## Ru(chd)(CO)3 adsorbed on Ru/Si-terminated CsCl-type RuSi(110) precovered with 12.9 Si per nm², 1.7 nm² cell, chd: 1,3-cyclohexadiene
rev-vdW-DF2 results
d_max(Ru-C) within the adsorbate: 2.24 Å
length of the longest C-C bond within the adsorbed species: 1.54 Å
d_max(C-O) within the adsorbate: 1.16 Å

## RuCp2 adsorbed on Ru(0001) precovered with 1.3 (Cp) per nm², lateral cell area: 1.59 nm²
rev-vdW-DF2 results
d_max(Ru-C) within the adsorbate: 2.19 Å
length of the longest C-C bond within the adsorbed species: 1.44 Å